Task: estimate the DFT (PBEsol) result for interfacial Ru in the Cu(111)/Ti-TiN(111) coincidence interface (Ti-terminated TiN) (one solute atom per 0.66 nm², with TiN strained -2.4% and -2.4% to fit a 4:3 surface-cell match at 30° rotation) (remark: the same calculation in r2SCAN missed its lab check; an idealized interface, with no sites tried inside the TiN; the conductor would break within itself first).
Answer: Rice-Wang change in the work of separation per solute atom (negative if embrittling) (solute on the Cu fracture surface) 1.07 eV

Q: What does RPBE give for Cl at the Σ5 (310)[001] symmetric tilt grain boundary in fcc Cu (one solute atom per 0.81 nm²) (remark: only its sign in r2SCAN was checked against measurements)?
A: The Rice-Wang change in the work of separation per solute atom (negative if embrittling) (solute left where the cleavage finds it) is -2.44 eV.

Task: estimate the RPBE result for Pd solute at the (10-12)[1-210] symmetrical tilt grain boundary in hcp Ru (1 solute atom per 0.69 nm²) (remark: only its sign in r2SCAN was checked against measurements).
Answer: Rice-Wang change in the work of separation per solute atom (negative if embrittling) (solute at its most stable site on either fracture surface) -0.98 eV

Task: estimate the DFT (r2SCAN) result for Ga solute atom at the [001] symmetric tilt Σ5 (210) grain boundary in face-centred cubic Ag (1 solute atom per 0.75 nm²) (remark: only its sign was checked against measurements).
Answer: Rice-Wang change in the work of separation per solute atom (negative if embrittling) (solute at its most stable site on either fracture surface) 0.02 eV and change in the work of separation per area (solute at its most stable site on either fracture surface) 0.00 J/m²

Q: What does RPBE give for carbon segregated at the Mo(110)∥N-terminated wz-AlN(000-1) coincidence interface (one solute atom per 0.84 nm², with AlN strained 1.4% and -0.6% to fit a 6:5 surface-cell match at 19.5° rotation) (remark: the same calculation in r2SCAN missed its lab check; an idealized interface, with no sites tried inside the AlN; includes a transfer of charge that parted faces wouldn't have)?
A: The Rice-Wang change in the work of separation per solute atom (negative if embrittling) (solute on the AlN fracture surface) is -1.77 eV.

Q: What does rev-vdW-DF2 give for S substituting for Ti at the coincidence interface of C54 TiSi2(001) with two sheets of graphene (one solute atom per 0.59 nm², matched at 1:4 surface cells, rotated by 0.1°, graphene strained by -2.8% and -3.4%, with a the shortest axis and c the longest) (remark: the same calculation in r2SCAN missed its lab check; an idealized interface, with no sites tried inside the graphene)?
A: The Rice-Wang change in the work of separation per solute atom (negative if embrittling) (solute on the TiSi2 fracture surface) is -1.25 eV.

Q: What does RPBE give for S at the Σ9 (221)[1-10] symmetric tilt grain boundary in bcc Mo (one solute atom per 0.89 nm²) (remark: only its sign in r2SCAN was checked against measurements)?
A: The Rice-Wang change in the work of separation per solute atom (negative if embrittling) (solute at its most stable site on either fracture surface) is -1.84 eV.

Task: estimate the DFT (r2SCAN) result for the W_Si substitutional defect at the (011) twin boundary in MnP-type NiSi (1 solute atom per 0.66 nm²) (remark: not checked against measurements).
Answer: Rice-Wang change in the work of separation per solute atom (negative if embrittling) (solute at its most stable site on either fracture surface) -0.55 eV, change in the work of separation per area (solute at its most stable site on either fracture surface) -0.13 J/m² and free-surface segregation energy from a substitutional site in bulk NiSi (negative if bound) (solute at its most stable site on either fracture surface) -0.60 eV

Q: What does DFT (r2SCAN) give for nitrogen impurity at the CSL Σ3 (112)[1-10] symmetric tilt boundary in face-centred cubic iridium (1 solute atom per 0.72 nm²) (remark: only its sign was checked against measurements)?
A: The Rice-Wang change in the work of separation per solute atom (negative if embrittling) (solute at its most stable site on either fracture surface) is -2.82 eV and the change in the work of separation per area (solute at its most stable site on either fracture surface) is -0.62 J/m².

Q: What does DFT (r2SCAN) give for Mo substitution for Si at the (011) TB of C54 TiSi2 (solute coverage of one atom per 1.13 nm², a < b < c setting) (remark: not checked against measurements; the fracture surfaces are metastable)?
A: The Rice-Wang change in the work of separation per solute atom (negative if embrittling) (solute at its most stable site on either fracture surface) is -0.42 eV, the change in the work of separation per area (solute at its most stable site on either fracture surface) is -0.06 J/m² and the free-surface segregation energy from a substitutional site in bulk TiSi2 (negative if bound) (solute at its most stable site on either fracture surface) is -0.78 eV.

Q: What does RPBE give for an interstitial N at the Σ5 symmetric tilt grain boundary (310)[001] in NiSi2 with the fluorite (CaF2) structure (1 solute atom per 0.92 nm²) (remark: not checked against measurements; the fracture surfaces are metastable; the cut leaves faces that lie above the crystal's plain ones)?
A: The Rice-Wang change in the work of separation per solute atom (negative if embrittling) (solute at its most stable site on either fracture surface) is -0.58 eV.

Task: estimate the RPBE result for Mn substituting for Al at the (112)[1-10] symmetric tilt grain boundary in θ-CuAl2 (one solute atom per 0.83 nm²) (remark: not checked against measurements; the fracture surfaces are metastable).
Answer: Rice-Wang change in the work of separation per solute atom (negative if embrittling) (solute left where the cleavage finds it) 0.69 eV

Q: What does RPBE give for interstitial H at the Σ3 (112)[1-10] symmetric tilt grain boundary in L12 Al3Sc (1 solute atom per 1.64 nm²) (remark: not checked against measurements; the cut leaves faces that lie above the crystal's plain ones)?
A: The Rice-Wang change in the work of separation per solute atom (negative if embrittling) (solute at its most stable site on either fracture surface) is -0.72 eV.

Task: estimate the DFT (r2SCAN) result for O at the Ru(0001)/N-terminated WC-type TaN(0001) coincidence interface (one solute atom per 1.01 nm², with TaN strained 2.2% and 2.2% to fit a 16:13 surface-cell match at 13.9° rotation) (remark: this method missed its lab check; an idealized interface, with no sites tried inside the TaN; the fracture surfaces are metastable).
Answer: Rice-Wang change in the work of separation per solute atom (negative if embrittling) (solute on the TaN fracture surface) -2.74 eV and change in the work of separation per area (solute on the TaN fracture surface) -0.43 J/m²

Q: What does DFT (PBEsol) give for titanium substituting for nickel at the Σ9 (221)[1-10] symmetric tilt grain boundary in CsCl-type NiAl (1 solute atom per 0.74 nm²) (remark: not checked against measurements; the cut leaves faces that lie above the crystal's plain ones)?
A: The Rice-Wang change in the work of separation per solute atom (negative if embrittling) (solute at its most stable site on either fracture surface) is -0.87 eV.

Task: estimate the RPBE+D4 result for C at the coincidence interface between Cu(111) and bilayer graphene (one solute in every 0.66 nm², 12:13 surface cells coincident, 16.1° twist, graphene lattice strained by -1.5% and -1.5%) (remark: the same calculation in r2SCAN missed its lab check; an idealized interface, with no sites tried inside the graphene).
Answer: Rice-Wang change in the work of separation per solute atom (negative if embrittling) (solute on the graphene fracture surface) 4.04 eV

Q: What does DFT (PBEsol) give for fluorine interstitial solute in the (112)[1-10] symmetric tilt grain boundary of WSi2 with the C11b structure (1 solute atom per 0.82 nm²) (remark: not checked against measurements)?
A: The Rice-Wang change in the work of separation per solute atom (negative if embrittling) (solute at its most stable site on either fracture surface) is -3.15 eV.

Task: estimate the DFT (r2SCAN) result for Mn at the Cu(111)/TaN(0001) coincidence interface with Ta-terminated WC-type TaN (one solute atom per 0.66 nm², with TaN strained -0.6% and -0.6% to fit a 4:3 surface-cell match at 30° rotation) (remark: this method missed its lab check; an idealized interface, with no sites tried inside the TaN; the host has moments that may be an artifact; the conductor would break within itself first).
Answer: Rice-Wang change in the work of separation per solute atom (negative if embrittling) (solute on the TaN fracture surface) -0.12 eV and change in the work of separation per area (solute on the TaN fracture surface) -0.03 J/m²

Task: estimate the DFT (r2SCAN) result for B at the coincidence interface of Ir(111) with Ti(0001) (one solute atom per 1.02 nm², matched at 16:13 surface cells, rotated by 13.9°, Ti strained by 2.7% and 2.7%) (remark: this method missed its lab check; an idealized interface, with no sites tried inside the Ti; the interface's composition is only metastable; the conductor would break within itself first).
Answer: Rice-Wang change in the work of separation per solute atom (negative if embrittling) (solute on the Ir fracture surface) 0.03 eV and change in the work of separation per area (solute on the Ir fracture surface) 0.00 J/m²

Task: estimate the DFT (r2SCAN) result for interstitial H at the coincidence interface of Si-terminated CoSi2(111) with Si-terminated 3C-SiC(111) (one solute atom per 1.10 nm², matched at 9:13 surface cells, rotated by 13.9°, SiC strained by 1.5% and 1.5%) (remark: this method missed its lab check; an idealized interface, with no sites tried inside the SiC).
Answer: Rice-Wang change in the work of separation per solute atom (negative if embrittling) (solute on the CoSi2 fracture surface) -0.36 eV and change in the work of separation per area (solute on the CoSi2 fracture surface) -0.05 J/m²

Q: What does DFT (PBEsol) give for Tl at the Σ9 (221)[1-10] symmetric tilt grain boundary in fcc Au (one solute atom per 0.77 nm²) (remark: only its sign in r2SCAN was checked against measurements)?
A: The Rice-Wang change in the work of separation per solute atom (negative if embrittling) (solute left where the cleavage finds it) is -0.65 eV.

Q: What does DFT (r2SCAN) give for the Σ3 (111)[1-10] symmetric tilt CSL boundary in CsCl-type IrAl with Al substituted by Ti (1 solute atom per 0.62 nm²) (remark: not checked against measurements; the fracture surfaces are metastable)?
A: The Rice-Wang change in the work of separation per solute atom (negative if embrittling) (solute left where the cleavage finds it) is 0.77 eV, the change in the work of separation per area (solute left where the cleavage finds it) is 0.20 J/m² and the free-surface segregation energy from a substitutional site in bulk IrAl (negative if bound) (solute left where the cleavage finds it) is -0.18 eV.

Task: estimate the DFT (r2SCAN) result for the Σ3 (111)[1-10] symmetric tilt CSL boundary in CsCl-type RuAl with Ru substituted by Ti (1 solute atom per 0.62 nm²) (remark: not checked against measurements; the fracture surfaces are metastable).
Answer: Rice-Wang change in the work of separation per solute atom (negative if embrittling) (solute at its most stable site on either fracture surface) -1.63 eV, change in the work of separation per area (solute at its most stable site on either fracture surface) -0.42 J/m² and free-surface segregation energy from a substitutional site in bulk RuAl (negative if bound) (solute at its most stable site on either fracture surface) -2.31 eV

Task: estimate the RPBE result for silver at the coincidence-lattice interface of copper (111) with the oxygen-terminated (0001) face of α-quartz SiO2 (one solute atom per 0.66 nm², with SiO2 strained 2.8% and 2.8% to fit a 4:1 surface-cell match at 0° rotation) (remark: the same calculation in r2SCAN missed its lab check; an idealized interface, with no sites tried inside the SiO2; the conductor would break within itself first; the bare oxygen-rich face may have a lower form).
Answer: Rice-Wang change in the work of separation per solute atom (negative if embrittling) (solute on the Cu fracture surface) -0.60 eV